Computed values

[ωB97M-V/C-PCM//B3LYP-D4 with no outer waters and a literature proton hydration energy] [Cu(C6H5N3)2(H2O)4]²⁺(aq) + e⁻ ⇌ [Cu(C6H5N3)2(H2O)]⁺(aq) + 3 H2O, ligand, in any protonation state: benzotriazole (remark: the same calculation in ωB97M-V/SMD missed its lab check): standard redox potential (vs. SHE) = 0.97 V
[ωB97M-V//r²SCAN+rVV10] adsorbed XeF2 on clean GaAs(110), coverage 0.74 per nm², reacted: split into Xe (unbound), F (on Ga) and F (on As), 2 Xe-F bonds opened (remark: the same calculation in r2SCAN+rVV10 missed its lab check): reactive chemisorption energy, gas-phase reference (negative = exothermic) = -5.40 eV
[HSE06 on r²SCAN geometries] a-InGaO (In:Ga = 1:2), O atom (bonded to 2 In and 2 Ga; 3.51 Å from the defect) at an O vacancy (charge +2; the missing O was bonded to 3 In and 1 Ga; nearest metals In at 2.3 Å, In at 2.3 Å, Ga at 2.5 Å, In at 2.9 Å and Ga at 3.6 Å) (remark: such values missed their lab check; a learned potential made the glass; includes a lasting rearrangement of the glass): electric quadrupole coupling constant C_Q of the O-17 nucleus = 4.94 MHz
[PBEsol on HSE06 geometries] beta-Si3N4 (space group P63/m), C on Si's site next to Hf on Si's site, charge +1, spin 1/2, about C1 symmetry, nucleus: C with 3 N at 1.34 to 1.39 Å, part of the defect, 2.67 Å from the atom with the most spin: carbon-13 contact hyperfine coupling = 0.11 MHz, ¹³C anisotropic hyperfine parameter b (A∥ = a + 2b) = 0.71 MHz, spin-up minus spin-down electron count in the atom's Voronoi cell = 0.000 electrons
[r2SCAN] wurtzite AlN (space group P63mc), Hf on Al's site next to interstitial N, charge 0: Bader effective charge of an individual N atom at a distance of 1.0 Å from the defect center = -1.44 e, Bader effective charge of an individual N atom at a distance of 1.5 Å from the defect center = -1.44 e, Bader effective charge of an individual N atom at a distance of 2.3 Å from the defect center = -2.23 e, Bader effective charge of an individual Al atom at a distance of 2.4 Å from the defect center = 2.43 e, Bader effective charge of an individual N atom at a distance of 2.4 Å from the defect center = -2.19 e, Bader effective charge of an individual Al atom at a distance of 2.5 Å from the defect center = 2.39 e
[r²SCAN with HSE06 band edges] zincblende zinc monosulfide (space group F-43m), Ti_i (remark: a lower state may be missing; such peaks were too low in GaN): Eem (radiative h⁺ capture, initial charge +1) = 1.47 eV
[HSE06] c-elemental silicon, (Se_Si–Te_Si) defect complex, charge +1, spin 1/2, about C3v symmetry, nucleus: Si with 4 Si at 2.35 to 2.36 Å, 3.87 Å from the atom with the most spin, mean of 3 alike (remark: probably depends on the cell's size; sensitive to the k-mesh; the isotropic part lacks core polarization): Si-29 contact hyperfine constant = -15.7 MHz, silicon-29 dipolar hyperfine coupling constant (A∥ − A_iso)/2 = -0.70 MHz
[RPBE//r²SCAN+rVV10] (101) surface of α-cristobalite SiO2 with 4.9 F/nm², ligand transfer F* + B(OCH3)3 → OCH3* + BF(OCH3)2, which hands OCH3 to a top Si atom (originally bonded to 3 O and 1 F), cell area 1.63 nm² (remark: not checked against measurements): energy of adsorption before the reaction step (negative if bound) = 0.46 eV, overall reaction energy, separated reactants to separated products = 0.19 eV, reaction energy from the separated reactants to the adsorbed products, before desorption = 0.44 eV, ΔE_des of the gaseous product = -0.26 eV
[one-shot HSE06 on r²SCAN+rVV10 orbitals and geometries] unsupported 6-cation-layer Hf0.5Zr0.5O2 (001) slab cleaved from the monoclinic P21/c phase, 2×1 cell with Hf and Zr in alternating planes, unpassivated surfaces, 2 Gd replacing Hf and 1 O vacancy per 53-Å² cell, dopants in cation layer 2 counted from the side with the lower vacuum level before doping (remark: not checked against measurements; includes a lasting rearrangement of the host; the k-mesh can miss a band edge; 4f levels left out): IP (face with the higher vacuum level prior to doping) = 8.88 eV, ionization energy of the face with the lower pre-doping vacuum level = 7.82 eV, χ at the face whose vacuum level was higher before doping = 3.86 eV, χ, face with the lower vacuum level pre-doping = 2.80 eV, theoretical bandgap (counting any surface states) = 5.0 eV
[r²SCAN+rVV10] short-circuited Cu(001)/PbTiO3(001)/Cu(001) capacitor with a tetragonal P4mm film, N = 16 cation planes, terminations TiO2 (bottom) and PbO (top), Cu electrodes, fcc, in-plane lattice set by the film, sharp interfaces, single domain, P toward the top interface (remark: not checked against measurements; the electrode is strained by up to 8.7%; a band edge is near the Fermi level in r2SCAN+rVV10, so carriers may spill into the film): out-of-plane zero-field polarization of the structure at the film center = 82.9 μC cm⁻², displacement field D in the middle of the film = 81.4 μC cm⁻²
[r²SCAN+rVV10] 4H-SiC(0001), with one H on each top Si atom, after adsorbing 12.2 H per nm², 0.98 nm² cell (remark: a rebuilt layer, which a real surface needn't reach; from a provisional projection; on the hexagonally stacked one of this polytype's two terraces): ICOHP(H-C), mean for added H bonded to 1 C = -8.50 eV, ICOBI_avg (H–C) for added H with 1 H–C bonds = 0.92
[r2SCAN] boron nitride (BN) (space group F-43m), recoiling N atom, 32.6 eV PKA bonded to 4 B, 184-atom supercell, 0 K, recoil along [-0.08 -1 -0.75], 33° from the direction to a bonded neighbor, impact parameter 0.4 Å relative to the N atom 2.5 Å ahead, single trajectory (remark: not checked against measurements): excess energy of the relaxed damaged cell over the undamaged cell = 14.61 eV
[r2SCAN] a-GaZnO (Ga:Zn = 1:2), O atom (bonded to 1 Ga and 3 Zn; 3.79 Å from the defect) at an O vacancy holding one H (charge +1; as H on metal; the missing O was bonded to 1 Ga and 2 Zn; nearest metals Ga at 1.7 Å, Zn at 1.9 Å, Zn at 3.3 Å, Zn at 3.3 Å and Ga at 3.3 Å) (remark: not checked against measurements; a learned potential made the glass; without the cell's charged background, about 0.2 eV higher per unit of positive charge; with the core hole its sign may differ): initial-state ΔBE(O 1s) vs. the O mean in the defect-free film = 0.03 eV, initial-state O 1s core-level shift (CLS) from the same atom's binding energy in the pristine structure = 0.18 eV
[rev-vdW-DF2 with HSE06 band edges] Pb2ZrTiO6 (space group R3m), Nb on Pb's site, on the 3a site with 9 O neighbours at a mean 2.77 Å, with the pure elements as reservoirs (remark: a lower state may be missing; not checked against measurements): formation energy ΔEf with the Fermi level at the center of the bandgap = -2.01 eV, thermodynamically stable charge state at EF = E_VBM + Eg/2 = 3 e
[PBEsol ΔSCF on r²SCAN geometries] monoclinic HfO2 (space group P21/c), S on O's site, charge +4, on the O site with 3 Hf at 2.04 to 2.14 Å, atom: Hf with 6 O at 2.02 to 2.26 Å and 1 S at 2.51 Å, 2.4 Å from the defect (remark: such values missed their lab check, which had only other elements; metastable, as the same atoms form a lower defect; the frozen core may make Hf's shifts 10 to 20% too large): Hf 4f core-level shift relative to the perfect crystal = 0.68 eV
[rev-vdW-DF2] reaction 3/2 ScCp2Cl(g) → Sc(s) + 1/2 ScCl3(g) + 15/2 C2H2(g) (remark: this method missed its lab check, putting depositions too far uphill): reaction energy without zero-point or thermal corrections = 20.14 eV, Gibbs free energy change at 200 °C for gaseous reactants and products each at 1 bar = 14.11 eV, Gibbs free energy change at 300 °C for gaseous reactants and products each at 1 bar = 12.99 eV, Gibbs free energy change at 400 °C for gaseous reactants and products each at 1 bar = 11.88 eV